Crystal, Case, Functional, Remark, Log10 of the rate constant of the reaction from the adsorbed state in s⁻¹ (250 °C)
amorphous SiO2 with 4.1×10¹⁴ OH/cm², "reaction [C2H3O2]* + HfCp2Cl2 → Cl* + [C2H3O2]Hf(C5H5)2Cl (HfCp2Cl2 = dichlorobis(cyclopentadienyl)hafnium) at a full inhibitor layer of acetic acid (bound by AcOH + OH* → C2H3O2* + H2O; 3.4 per nm²), less one molecule per cell,, surface cell area 1.45 nm², p = 10 Pa", transition-state theory on rev-vdW-DF2//r²SCAN+rVV10, not checked against measurements; one patch of a glass that a learned potential made; the slab has a lower form; with estimated vibrations, -10.5